Simulation summary

According to DFT (PBEsol), the Pt2Cu3Al2(11-20) surface in R3m (4.1 Å thick) has a density of states N(E) averaged over approximately E_F ± 0.2 eV of 0.698 states/eV per atom.
At the AM05 level, the MgTi2C(11-20) surface in P6_3/mmc (7.7 Å thick) shows a density of states N(E) averaged over approximately E_F ± 0.2 eV of 0.952 states/eV per atom.
At the PBEsol+SOC level, the B1 AmP(110) surface (11.9 Å thick) shows a density of states N(E) averaged over approximately E_F ± 0.2 eV of 1.859 states/eV per atom, a maximum spin magnetic moment on a single atom of 5.949 μB and a maximum absolute local orbital moment of 1.200 μB.
At the HSE12s level, the Y2HfGa2(100) surface in P4/mbm (14.5 Å thick) shows a density of states N(E) averaged over approximately E_F ± 0.2 eV of 0.849 states/eV per atom.